Simulation summary

DFT-PBEsol run on PtMn (P4/mmm), +2.25% uniaxial strain along [100], other dimensions held finished: net magnetization = 0.00 μB per atom
DFT-PBEsol run on CoAu5 (Cmmm), using the CoPt5 cell parameters finished: net magnetization = 0.24 μB per atom
DFT-PBEsol run on Ru4Co2PtNi (Amm2) finished: net magnetization = 0.36 μB per atom
r2SCAN+SOC run on GdMnSi (P4/nmm), -1% (100) biaxial strain finished: net magnetization = 3.21 μB per atom; vs observed: unstrained GdMnSi (PbFCl type, P4/nmm): saturation moment per atom = 1.7 μB (77 K, magnetisation)
DFT-r2SCAN run on RuNi2Pt2Pd (P4/mmm), -1% (001) biaxial strain finished: net magnetization = 0.37 μB per atom
PBEsol+SOC run on TiFe2Al (P4/mmm) finished: net magnetization = 0.13 μB per atom; vs observed: TiFe2Al (phase not stated): saturation moment per atom = 0.0275 μB (4.2 K)
DFT-r2SCAN run on Rb2UBr6 (Fm-3m), +1.5% (001) biaxial strain finished: net magnetization = 0.22 μB per atom
mBEEF run on NpNi2Si2 (I4/mmm), +2.25% (110) biaxial strain finished: net magnetization = 0.08 μB per atom
DFT-r2SCAN run on CrMnF6 (R-3), on the lattice of CrNiF6 finished: net magnetization = 0.12 μB per atom
PBEsol+SOC run on FeCoGa (P6_3/mmc) finished: net magnetization = 1.05 μB per atom
mBEEF run on TaNb3Fe8 (R3m), ferromagnetic configuration finished: net magnetization = 1.00 μB per atom
DFT-r2SCAN run on FePd8Cu2 (C2/m) finished: net magnetization = 0.51 μB per atom
MS-PBEl run on W2MnTe4Se2 (P3m1) (remark: not the ground state) finished: net magnetization = 0.33 μB per atom
DFT-HSE06 run on γ′-Ni3Al, under uniaxial strain of +1.6% in the [111] direction finished: net magnetization = 0.30 μB per atom; vs observed: unstrained Ni3Al (L12, Pm-3m): saturation moment per atom = 0.0575 μB
MS2 run on Sr2CoWO6 (Fm-3m) (remark: doubtful: the run may have ended in a false, metastable or unconverged electronic or spin state) finished: net magnetization = 0.10 μB per atom
r2SCAN+D3(BJ) run on VSnS3Se (P3m1) finished: net magnetization = 0.19 μB per atom
DFT-HSE06 run on FeCuBi2O6 (R3) (remark: not the ground state; doubtful) finished: net magnetization = 0.30 μB per atom
LDA (VWN) run on VFe2 (Fd-3m) (remark: doubtful) finished: net magnetization = 0.30 μB per atom
DFT-HSE06 run on Mn2CSb (P6_3/mmc) finished: net magnetization = 2.02 μB per atom
DFT-HSE06 run on Sc2NiInO6 (R3) finished: net magnetization = 0.10 μB per atom
DFT-HSE06 run on CoFCl (P21/m), spins up-down-up-down finished: net magnetization = 0.00 μB per atom
AM05 run on CuMoO4-III finished: net magnetization = 0.00 μB per atom
DFT-HSE06 run on DySnO (P4/nmm) (remark: not the ground state) finished: net magnetization = 1.68 μB per atom
DFT-r2SCAN run on MnFe4Pt3Pd4 (Pmmm), +4.5% shear deformation between [100] and [010] (remark: not the ground state) finished: net magnetization = 1.61 μB per atom